Calculated properties

When V<sub>2</sub>W (space group I4/mmm, tetragonal) is calculated with HISS, the C<sub>44</sub> is -129.1 GPa. We ran HSE06@PBE on BeCd<sub>2</sub>STe<sub>2</sub> (space group I-4m2, tetragonal) and found that its calculated energy gap is 1.73 eV. When Mg<sub>3</sub>Zn<sub>2</sub>Cu (space group Cmmm, orthorhombic) (lattice fixed to that of Mg<sub>3</sub>Au<sub>2</sub>Cu) is calculated with PET-OMat-S (machine-learned potential), the lowest zone-center optical phonon frequency (negative if imaginary) is 26.74 cm⁻¹. When MgCdZnWO<sub>6</sub> (space group R3, rhombohedral) is calculated with DD-RSH-CAM, the calculated energy gap is 5.34 eV.